First-principles data

Si(100)-(2×1), with one H on each dimer atom, band of the antisymmetric deformation of CH3 bonded to C (mixed with the scissor of CH2 bonded to C and N; antisymmetric deformation of CH3 bonded to N; 7 modes per cell) at the reacting site after the step Si-H* + Hf(NEtMe)4 → Si-Hf(NEtMe)3* + HNEtMe, 1.2 nm² cell by r2SCAN+rVV10 (remark: the product may have lower forms) -> harmonic band position averaged over modes with intensities as weights 1471 cm^-1, harmonic wavenumber with deuterium substituted for hydrogen 1059 cm^-1
OH-terminated amorphous SiO₂ (4.1 OH nm⁻²), gain peak (mostly the O-H stretch of weakly hydrogen-bonded OH bonded to Si) in the infrared difference spectrum (after less before, reacting groups only, field normal to the surface, 20 cm-1 line width) of the step O-H* + Si2Cl6 → O-Si(SiCl3)Cl2* + HCl (SiCl3 = trichlorosilyl), slab model with a cell area of 1.5 nm² by r2SCAN+rVV10 (remark: such values missed their lab check in r2SCAN+rVV10; one small patch, and a learned potential made the glass; the product may have lower forms) -> harmonic wavenumber 3712 cm^-1